Simulation summary

formula; space group; system; theory; formation energy [eV/atom]; experiment
Pt6AuZn5; Immm, no. 71; -; r²SCAN; -0.52; -
Na2Al2(PO4)2(SO4); Cc, no. 9; -; r2SCAN+rVV10; -2.54; -
Sb4O5I2; P21/c, no. 14; -; r2SCAN+rVV10; -1.20; -
BiAl2Se4; P4/nnc; -; r2SCAN+rVV10; -0.85; -
Fe4Pd5; I4/mmm; -; r²SCAN; -0.09; -
Ta13W3; Amm2, no. 38; -; r²SCAN; -0.03; -
tetragonal PTO; -; -; r2SCAN+U; -2.55; formation enthalpy = -1198.7 kJ/mol (macedonite, 298.15 K)
Ge5Te6; C2/c; no spin; r²SCAN; -0.01; -
Sr3Sc2O5Br2; I4/mmm, no. 139; -; HSE06+D3; -3.23; -
K3NaSn3Se8; P4/nbm, no. 125; -; r2SCAN+rVV10; -0.92; -
Hf3GaN; Cmcm, no. 63; -; r²SCAN; -1.15; -
Hf6ON2; P-31m, no. 162; -; r²SCAN; -1.54; -
ScHf2N3; C2/m; -; r²SCAN; -2.05; -
ordered MgTe0.75Se0.25; P-4m2, no. 115; -; HSE; -1.12; -
Rb4In2S5; P-1; -; r2SCAN+rVV10; -1.24; -
Li2MoBr6; R-3, no. 148; -; r2SCAN+U+rVV10; -1.14; -